Calculated properties

aqueous H₂O₂/HCl oxidation of the Si-H bond, with Si(SiH₃)₂F-H as a cluster model of silicon, stepwise oxidation mechanism, with 3 additional explicit waters, etchant as a preformed complex at 1 M
functional: ωB97M-V/SMD//B3LYP-D4
remark: this method missed its lab check
G_rel of the reactant complex (RC) at 25 °C, with the infinitely separated reactants set to zero: 10.2 kJ mol⁻¹
G_rel of the intermediate (adduct, 25 °C, separated reactants as reference): 66.3 kJ mol⁻¹
G(TS2) − G(separated reactants) at 25 °C (TS2: H–O formation, Si–H and O–O cleavage): 114.8 kJ mol⁻¹
Gibbs free energy of the product complex relative to the separated reactants at 25 °C: -429.0 kJ mol⁻¹

gas-phase ligand exchange Ni(EtCp)2 + Al(CH3)3 → Ni(EtCp)(CH3) + Al(EtCp)(CH3)2
functional: transition-state theory with Eckart tunneling on ωB97M-V//ωB97X-D3(BJ)
remark: not checked against measurements
log10 of the ratio of reaction rate to collision rate at 100 °C in the high-pressure limit: -14.0
log10 of the ratio of reaction rate to collision rate at 200 °C in the high-pressure limit: -10.9
log10 of the ratio of reaction rate to collision rate at 300 °C in the high-pressure limit: -9.6
log10 of the ratio of reaction rate to collision rate at 400 °C in the high-pressure limit: -9.1

reactant complex of the gas-phase abstraction Rh(C2H4)2(acac) + F → Rh(CH3C(O)CHC(CH2)O)(C2H4)2 + HF, doublet; acac: acetylacetonate
functional: r2SCAN-D4//ωB97X-D3(BJ)
remark: not checked against measurements
enthalpy relative to the separated reactants at 298 K: -253.0 kJ mol⁻¹

P on Si's site near the interface of SiO2 on the polar faces of 4H-SiC, 2.3 Å into the amorphous SiO2 from interface 2, the C face, (000-1), of 4H-SiC against SiO2, at a site bonded to 1 C + 3 O
functional: hybrid DFT (HSE06)
remark: one site in one model; a metastable level; this method missed its lab check
(0/-1) charge transition level above the VBM of 4H-SiC: 2.23 eV
depth of the 0/-1 charge transition level below the conduction band edge of 4H-SiC: 0.90 eV
Fermi level above the amorphous SiO₂ VBM at which charge states 0 and -1 have equal formation energy: 4.49 eV
energy from the 0/-1 transition level up to the amorphous SiO₂ CBM: 2.98 eV

interstitial hydrogen near the interface between amorphous HfO₂ and monolayer MoS₂, 0.4 Å on the monolayer MoS₂ side of interface 2, bonded to 1 oxygen at charge +1 but to 1 hafnium at charge -1
functional: HSE06+D3(BJ)
remark: one site in one model; a metastable level; this method missed its lab check; includes rebonding
vertical trap level above E_V of monolayer MoS₂ for charge 0 to -1: 2.12 eV
Franck-Condon relaxation energy in charge state -1 after the vertical transition from 0: 0.36 eV
vertical trap level above E_V of monolayer MoS₂ for charge -1 to 0: 0.46 eV
Franck-Condon relaxation energy in charge state 0 after the vertical transition from -1: 1.30 eV
offset ΔQ of the potential energy minima in the configuration coordinate diagram, 0/-1: 6.2 amu^½ Å

monoclinic HfO₂ in P2₁/c, defect pair of a Si atom occupying a Hf lattice site and a W atom occupying a Hf lattice site, charge -1, spin 1/2, about C1 symmetry, nucleus: O with 2 Hf at 2.03 to 2.09 Å and 1 W at 2.09 Å, 2.09 Å from the atom with the most spin
functional: hybrid DFT (HSE06)
remark: may be spin-contaminated
oxygen-17 hyperfine interaction tensor eigenvalue closest to zero: -6.00 MHz
principal component of A(¹⁷O) with the second-largest magnitude: 6.03 MHz
principal component of A(¹⁷O) with the largest absolute value: 13.6 MHz
A_iso^core(¹⁷O): 4.15 MHz

4H-SiC(000-1) with one H on each top C atom, etch step (*Si)3CH + Br(g) → (*Si)3C• + HBr(g) (Br• taking H), surface area of 0.98 nm² per cell
functional: HSE06-D3(BJ)//r2SCAN+rVV10
remark: this method missed its lab check on barriers; its electronic state is in doubt; no saddle was found; on the hexagonally stacked one of this polytype's two terraces; semilocal DFT tends to lower or remove radicals' barriers; the gas has taken charge in one state, which semilocal DFT tends to put too low
ΔE‡ relative to the adsorbed state: 1.14 eV

CH₂CHCH(ads) → CH₂CHC(ads) + H(ads) on the Pt(111) surface
functional: r2SCAN+rVV10//rev-vdW-DF2
remark: not checked against measurements
ΔE_r (each adsorbed species calculated separately): -0.28 eV

ZnS in P6₃mc, WZ, (0001)[1-100] shear loading, other σ_ij = 0
functional: DFT (r2SCAN)
relative volume change at 1.4% shear strain: 0.0 %
relative volume change at 3.5% shear strain: -0.1 %
relative volume change at 7% shear strain: -0.2 %
relative volume change at 10.5% shear strain: -0.3 %
relative volume change at 14% shear strain: -0.6 %
relative volume change at 17.5% shear strain: -0.9 %

gaseous SnF(NH2)3, name: triamidofluorotin
functional: G0W0@ωB97X-D3(BJ)//ωB97X-D3(BJ)
binding energy of occupied level 1, counted from the highest, with levels of like energy grouped: 10.4 eV

N₂H₄* → NH₂NH* + H* on Rh(111) already carrying 9.9 × 10¹⁴ CO/cm², in-plane cell area 1.01 nm²
functional: r2SCAN+rVV10//rev-vdW-DF2
remark: the same calculation in rev-vdW-DF2 missed its lab check on clean surfaces' barriers; the slab's lower magnetic state isn't used
E_TS − E_IS, with the adsorbed reactant as initial state: 1.54 eV
E_TS − E(separately adsorbed products): 1.24 eV
transition-state destabilisation relative to the clean surface, both energies referenced to the gas (positive = less stable): 0.02 eV

gaseous Co(C2H4)2, name: bis(ethylene)cobalt
functional: G0W0@ωB97X-D3(BJ)//ωB97X-D3(BJ)
remark: not checked against measurements; spin-contaminated
binding energy of occupied level 13, counted from the highest, with levels of like energy grouped: 12.8 eV
binding energy of occupied level 14, counted from the highest, with levels of like energy grouped: 14.4 eV
binding energy of occupied level 15, counted from the highest, with levels of like energy grouped: 14.7 eV
binding energy of occupied level 16, counted from the highest, with levels of like energy grouped: 15.8 eV
binding energy of occupied level 17, counted from the highest, with levels of like energy grouped: 19.2 eV
binding energy of occupied level 18, counted from the highest, with levels of like energy grouped: 19.4 eV